Task: estimate the r2SCAN meta-GGA result for MgZnFe₄O₈ (R3m).
Answer: net magnetic moment μ 0.7 Bohr magnetons per atom
In the lab, Mg0.5Zn0.5Fe2O4 (alloy, Fd-3m) shows a saturation moment per atom of 0.7 μB.

Task: estimate the r2SCAN meta-GGA result for Y2Co15Cu2 (C2).
Answer: net magnetic moment μ 1.3 Bohr magnetons per atom

Task: estimate the DFT (PBE) result for Na2SnTeO6 (R3).
Answer: net magnetic moment μ 0.0 Bohr magnetons per atom

Task: estimate the r2SCAN meta-GGA result for LaCuSn (P6₃/mmc).
Answer: net magnetic moment μ 0.0 Bohr magnetons per atom

Task: estimate the r²SCAN+rVV10 result for VMnNi6 (P4/mmm).
Answer: net magnetic moment μ 0.6 Bohr magnetons per atom

Q: What does DFT (PBE) give for Y2Au2In (P4/mbm)?
A: The net magnetic moment μ is 0.0 Bohr magnetons per atom.

Q: What does r2SCAN meta-GGA give for BaNiC₂ (P4/nmm)?
A: The net magnetic moment μ is 0.0 Bohr magnetons per atom.

Task: estimate the DFT (PBE) result for Be5Ge3Si2N10 (Pm).
Answer: net magnetic moment μ 0.0 Bohr magnetons per atom

Task: estimate the r2SCAN meta-GGA result for Pt3Te2Se4 (C2/m).
Answer: net magnetic moment μ 0.0 Bohr magnetons per atom

Task: estimate the r2SCAN meta-GGA result for YAl₃C₃ (R3m).
Answer: net magnetic moment μ 0.0 Bohr magnetons per atom

Q: What does r²SCAN+D4 give for Au₃TeI (R3m)?
A: The net magnetic moment μ is 0.0 Bohr magnetons per atom.

Q: What does r2SCAN meta-GGA give for β-cristobalite-type germanium oxide (I4̄2d)?
A: The net magnetic moment μ is 0.0 Bohr magnetons per atom.

Task: estimate the r²SCAN+rVV10 result for RbTiCl₄ (Cmcm).
Answer: net magnetic moment μ 0.0 Bohr magnetons per atom

Q: What does r2SCAN meta-GGA give for L12 VIr₃?
A: The net magnetic moment μ is 0.0 Bohr magnetons per atom.

Q: What does r²SCAN+rVV10 give for Cs₂LiCrCl₆ (P3̄m1)?
A: The net magnetic moment μ is 0.0 Bohr magnetons per atom.

Q: What does r2SCAN meta-GGA give for V₃CP (Cmcm)?
A: The net magnetic moment μ is 0.0 Bohr magnetons per atom.

Task: estimate the r2SCAN meta-GGA result for K₂CuF₆ (I4/mmm) (remark: the magnetic order is undecided).
Answer: net magnetic moment μ 0.1 Bohr magnetons per atom

Q: What does r²SCAN+U give for NiOsO₃(OH) (Cc)?
A: The net magnetic moment μ is 0.0 Bohr magnetons per atom.

Task: estimate the r2SCAN meta-GGA result for Rb₂LiCuS₂ (P4̄m2).
Answer: net magnetic moment μ 0.0 Bohr magnetons per atom

Q: What does r2SCAN meta-GGA give for TlOs3O9 (P6mm)?
A: The net magnetic moment μ is 0.0 Bohr magnetons per atom.

Task: estimate the DFT (PBE) result for TiCuGe (Pnma).
Answer: net magnetic moment μ 0.0 Bohr magnetons per atom

Task: estimate the r²SCAN+U result for Sr₃Fe₂O₅Cl₂ (I4/mmm).
Answer: net magnetic moment μ 0.0 Bohr magnetons per atom

Q: What does r2SCAN meta-GGA give for titanium ditelluride (P4₂/mnm)?
A: The net magnetic moment μ is 0.0 Bohr magnetons per atom.

Task: estimate the r2SCAN meta-GGA result for MgBeVN₃ (Cc).
Answer: net magnetic moment μ 0.0 Bohr magnetons per atom